Calculated properties

Formula	Case	Functional	Remark	O K-edge XANES peak cross-section (only peak) [Mb]
a-InGaZnO4 obtained at a quenching rate of 270 K ps⁻¹	O atom (neighbours Ga at 1.78 Å (which has 4 O), Ga at 1.79 Å (5 O)), defect-free melt-quenched model 6, after rearrangement to a lower-energy configuration, 1 eV broadening, energies calibrated against the measured peak of ZnO	LAK with a full core hole on r²SCAN geometries	not checked against measurements; a learned potential made the glass	1.04